crystal, space group, system, theory, remark, result
KPbCl3, Pm-3m, -, SCAN, -, hole mass (harmonic mean over directions) 0.191 m_e
Mg₃CdO₄, Pm-3m, "-1.5% (111) biaxial strain, out-of-plane dimension fixed", DFT (PBE), doubtful, hole mass (harmonic mean over directions) 0.720 m_e
MgZn4S5, R3m, -1.5% biaxial strain in the (0001) plane, DFT (PBE), -, "hole mass (harmonic mean over directions) 0.480 m_e; energy relative to the unstrained cell 3.990 meV/atom; mean in-plane stress, positive in tension -2.094 GPa"
ZrSi5N8, I-4, +1.5% biaxial strain in the (001) plane, DFT-LDA, doubtful, hole mass (harmonic mean over directions) 2.462 m_e